* Ti₂Mo₂Ru(110) slab (space group I4/mmm, #139), 8.7 Å thick film: DFT (r2SCAN) surface energy γ 2.69 J/m2
* MgPd₂As(100) slab (space group Cmcm, #63), 8.3 Å thick film: DFT (r2SCAN) surface energy γ 0.99 J/m2
* Pd₅AuAl₆(001) slab (space group P2/m, #10), 6.5 Å thick film: HSEsol (remark: doubtful: it includes the strain energy of another functional's geometry) surface energy γ 1.49 J/m2
* SnGeSiO₆(112̄0) slab (space group P312, #149), 4.8 Å thick film: rigid-ion Morse (force field) surface energy γ 1.68 J/m2